2H-AlN, Hf_Al–Ti_Al pair, charge +1, spin 1/2, about Cs symmetry, nucleus: Al with 4 N at 1.87 to 1.90 Å, 3.17 Å from the atom with the most spin, mean of 2 alike
functional: r2SCAN on HSE06 geometries
quadrupole coupling eQVzz/h of ²⁷Al: 2.04 MHz
net spin on the atom (in its Voronoi cell): 0.003 electrons